Simulation summary

| compound | case | theory | remark | O–Si bond length [Å] | O–Nb bond length to the adsorbate [Å] |
|---|---|---|---|---|---|
| amorphous SiO2 with 4.1 OH per nm² | surface O atom (bonded to Si, and to Nb of the adsorbate; 0.2 Å below the adsorbate-free surface's top heavy atom) beside the adsorbed product of the step O-H* + O-NbF4* → (O)2NbF3* + HF (earlier: NbF5 monomer binds at O-H and loses F as HF), coverage 0.69 per nm² | r2SCAN+rVV10 | one small patch, and a learned potential made the glass; the surface is metastable, as it has a lower form; the product may have lower forms | 1.65 | 1.88 |